Simulation summary

At the PBEsol level, tetragonal Ca₂Au₁₀AlGa (P4̄m2) shows a V/N of 19 Å3/atom.
According to r²SCAN, monoclinic In₃GaAl₆As₆Sb₄ (C2) (ε_[100] = +2%, uniaxial) has a V/N of 27 Å3/atom.
According to PBEsol, tetragonal Co₇Ni (I4/mmm) (remark: doubtful: it relaxed to a cell whose proportions differ from the given one's by over 8%) has a V/N of 11 Å3/atom.
At the r²SCAN level, tetragonal PbHg₄S₃Se₂ (I4mm) shows a V/N of 24 Å3/atom.